Computed values

TiSnSe4 [P-3m1], substitutional Al impurity at the Ti site, under +1% of biaxial strain in the (0001) plane, 1 in 4 by DFT (LDA) => electronic density of states near the Fermi level (within about 0.4 eV) 0.264 states/eV per atom
AuTlGa [Imma] by PET-OMAD-S (machine-learned potential) => heat of formation 0.0 eV atom⁻¹
InGa3N4 [Cm], (010) surface, 4.9 Å film by HSE06@PBE => electron affinity 4.3 eV
In2CTe [Cm] by DFT-PBEsol => theoretical energy band gap 0.0 eV